At the GGA-PBEsol level, Mg2CdNd (space group Fm-3m) shows a magnetization M of 0.92 μB per atom.
At the DFT-LDA level, Cs<sub>2</sub>MoOF<sub>5</sub> (space group I4mm, #107) (-1.2% biaxial strain in the (001) plane) shows a magnetization M of 0.11 μB per atom.
At the r2SCAN meta-GGA level, MnAl (space group P4/mmm, #123) shows a magnetization M of 1.62 μB per atom.
At the WC level, CrAu3 (space group Pm-3m) shows a magnetization M of 1.13 μB per atom.
At the rVV10 level, VTe<sub>2</sub> (space group P-3m1, #164) (on the lattice of SnTe2) shows a magnetization M of 0.57 μB per atom.
At the r2SCANh level, NaRuF6 (space group R-3, rhombohedral) shows a magnetization M of 0.38 μB per atom.
At the DFT-LDA level, MgRuPb<sub>2</sub>O<sub>6</sub> (space group C2/m, #12) shows a magnetization M of 0.00 μB per atom.
According to PBEsol+U+SOC, MnAlF<sub>5</sub> (space group Immm, #71) (+2.4% biaxial strain in the (100) plane) has a magnetization M of 0.71 μB per atom.
At the r2SCAN+rVV10 level, CoPt<sub>2</sub> (space group Immm, #71) shows a magnetization M of 0.92 μB per atom.
At the r2SCAN+SOC level, CoZn<sub>2</sub> (space group P-3m1, #164) shows a magnetization M of 0.59 μB per atom.
At the EV93 level, Rb<sub>2</sub>VF<sub>4</sub> (space group I4/mmm, #139) (+0.5% biaxial strain in the (001) plane) shows a magnetization M of 0.00 μB per atom.
At the rVV10 level, B19 TiAu martensite shows a magnetization M of 0.45 μB per atom.
According to rVV10, CoFeO<sub>3</sub> (space group R3c, #161) (on the lattice of TiFeO3) has a magnetization M of 0.00 μB per atom.
According to DFT-LDA, MnCo<sub>2</sub>Sn (space group Fm-3m, #225) has a magnetization M of 1.25 μB per atom. In experiments on MnCo2Sn (Fm-3m), the saturation moment per atom is 1.27 μB.
At the r2SCAN+rVV10 level, CoTaO3 (space group R-3, rhombohedral) shows a magnetization M of 0.40 μB per atom.
According to PBEsol+SOC, CrPt<sub>2</sub>Ni<sub>2</sub> (space group C2/m, #12) (remark: not the ground state) has a magnetization M of 0.21 μB per atom.
At the rVV10 level, Hf<sub>2</sub>SnVSe<sub>8</sub> (space group P3m1, #156) shows a magnetization M of 0.09 μB per atom.
According to r2SCAN meta-GGA, Co<sub>2</sub>Ge (space group Fm-3m, #225) (remark: doubtful) has a magnetization M of 0.45 μB per atom.
According to GGA-PBEsol, LiCo<sub>2</sub>GaS<sub>4</sub> (space group I-42m, #121) has a magnetization M of 0.00 μB per atom.
At the GGA-PBEsol level, FeBe<sub>3</sub> (space group P4/mmm, #123) (+0.8% uniaxial strain along [110]) (remark: not the ground state) shows a magnetization M of 0.00 μB per atom.
At the HSE06 hybrid DFT level, DyMn<sub>2</sub>O<sub>6</sub> (space group P-31m, #162) shows a magnetization M of 0.00 μB per atom.
According to r2SCAN meta-GGA, TiCuAl (space group Imma, #74) has a magnetization M of 0.44 μB per atom.
According to r2SCAN meta-GGA, CoIn2Cu (space group P4/mmm) (remark: not the ground state) has a magnetization M of 0.25 μB per atom.
According to GGA-PBEsol, CoIrAg (space group I4mm, #107) (on the lattice of CoNiAg) has a magnetization M of 0.38 μB per atom.